Calculated properties

[PBEsol] BaPdSn3 (100) surface in I4mm, 4.9 Å thick layer: mean density of states in a window of roughly ±0.2 eV centred on EF = 0.842 states/eV per atom
[HISS] RbCaH6N3 in C2/c, neutral missing hydrogen atom (v_H) (site 2 of 3), 44-site supercell: computed electronic gap between occupied and empty levels = 3.631 eV, net magnetic moment of the simulation cell (spin only) = 1 μ_B, largest atomic spin magnetic moment = 0.300 μ_B
[PBEsol] CoAsS in Pmn21, neutral antisite arsenic on the cobalt sublattice (As_Co), 24-site supercell: average outward breathing displacement of the defect's nearest neighbours = 0.185 Å, maximum host-atom displacement = 0.200 Å
[N12-SX] Mg3YZn3 (0001) surface in P63/m, 9.1 Å thick layer (remark: doubtful): mean density of states in a window of roughly ±0.2 eV centred on EF = 0.454 states/eV per atom
[HSE06] ZrTa4 in I4/m, niobium-on-tantalum substitution (Nb_Ta), 1 out of 20: mean density of states in a window of roughly ±0.4 eV centred on EF = 1.062 states/eV per atom
[EAM (force field)] TaW2Mo8 in C2/m: lowest zone-center optical phonon frequency (negative if imaginary) = 126.5 cm⁻¹
[r2SCAN+D3(BJ)] CdZn4S5 in Imm2, (100) surface, 3.8 Å film: EA = 3.23 eV
[vdW-DF-cx] rhombohedral V2O3 (11-20) surface, 9.5 Å thick layer: WF = 3.92 eV [experimental value: V2O3 (R-3c): work function 4.9 eV (photoemission spectroscopy)]
[r2SCAN] Hg3ZnTe4 (100) surface in I-42m, 9.6 Å thick layer: ionization energy = 5.42 eV
[HSE03] CdZn4O5 in I-4: electron band mass = 0.21 m₀
[PET-OMat-S (machine-learned potential)] Ni2Sn2Sb in P21/m (remark: without LO-TO splitting): maximum zone-center phonon frequency (no LO-TO splitting) = 206 cm⁻¹
[MS-PBEl] NbW3S3Se5 in P3m1, neutral antisite niobium on the tungsten sublattice (Nb_W) (site 3 of 3), 36-site supercell: mean density of states in a window of roughly ±0.4 eV centred on EF = 0.345 states/eV per atom